Simulation summary

crystal; space group; system; theory; remark; result
HfZr₃P₄; P-3m1; +2.25% shear strain between [11-20] and [1-100]; r2SCAN meta-GGA; -; "DOS within ~0.4 eV of E_F 0.295 states/eV per atom; energy relative to the unstrained structure 1.946 meV atom⁻¹; shearing stress 1.495 GPa"
Pt₂Si₃; P-4c2; -; DFT (PBEsol); -; DOS within ~0.4 eV of E_F 0.410 states/eV per atom
Zr8Ir5RhNi2; Cm; -; HSE06 hybrid DFT; -; DOS within ~0.4 eV of E_F 0.553 states/eV per atom
GaVSe₄; P-1; -; r2SCAN meta-GGA; doubtful: this method may have relaxed the cell to another structure than the given one; "DOS within ~0.4 eV of E_F 0.289 states/eV per atom; DOS spin polarization near E_F 39.81 %; largest on-site spin moment 1.735 Bohr magnetons; energy relative to the ordered Pnc2 structure -53.24 meV atom⁻¹"
MnCr6Ga6; Immm; -; SCAN; doubtful; "DOS within ~0.4 eV of E_F 0.544 states/eV per atom; DOS spin polarization near E_F 1.60 %; largest on-site spin moment 3.966 Bohr magnetons"
CrMoN₂; Cm; on the lattice of CrNbN2; DFT (PBEsol); -; "DOS within ~0.4 eV of E_F 0.485 states/eV per atom; largest on-site spin moment 2.311 Bohr magnetons"
Ga6Se3S2; R-3m; -; r2SCAN meta-GGA; -; DOS within ~0.4 eV of E_F 0.177 states/eV per atom
ScCu₂Zn; P4/mmm; P4/mmm order with 67% unlike pairs; r2SCAN meta-GGA; -; "DOS within ~0.4 eV of E_F 0.638 states/eV per atom; energy relative to the ordered Fm-3m structure 160.8 meV atom⁻¹"